DFT results

BEEF-vdW predicts that Sn6P3Se4S2 (C2/m, No. 12) has a volume of 26.0 Å³/atom.

PET-OMat-S (machine-learned potential) predicts that Pd5Al (Cmmm) has a modulus of rigidity (Hill average) of 46.16 GPa, an aggregate Young's modulus Y (VRH) of 126.5 GPa, a Poisson's ratio (Hill) of 0.370, a longitudinal wave speed cL in a polycrystal of 4.664 km/s, a polycrystalline transverse sound velocity of 2.116 km/s and a θD from the mean sound velocity of 287.9 K.

rev-vdW-DF2 predicts that dimorphite (As4S3) (ε_biax = -0.5% in the (001) plane) has a CBM effective mass of 0.80 m_e.

PBEsol predicts that Cu3AsSe4 (Pm) (on the lattice of Cu3AsS4) has a DOS near EF (about ±0.2 eV) of 0.527 states/eV per atom.